First-principles data

## Na2HfSi4O11 [C2/c]
r2SCAN results
mean Bader basin volume (Na): 9.4 Å³
mean Bader basin volume (Hf): 9.9 Å³
mean Bader basin volume (Si): 2.8 Å³
mean Bader basin volume (O): 17.6 Å³

## Sc2Rh5B2P [P4/mbm]
r2SCAN results
mean Bader basin volume (Sc): 9.6 Å³
mean Bader basin volume (Rh): 15.9 Å³
mean Bader basin volume (B): 7.8 Å³
mean Bader basin volume (P): 14.5 Å³

## Rb2Li2PaTe4 [C2/m]
r2SCAN+rVV10 results
mean Bader basin volume (Rb): 30.2 Å³
mean Bader basin volume (Li): 3.9 Å³
mean Bader basin volume (Pa): 23.6 Å³
mean Bader basin volume (Te): 52.7 Å³

## double perovskite Sr2YReO6
r2SCAN results
mean Bader basin volume (Sr): 16.6 Å³
mean Bader basin volume (Y): 11.9 Å³
mean Bader basin volume (Re): 10.2 Å³
mean Bader basin volume (O): 13.9 Å³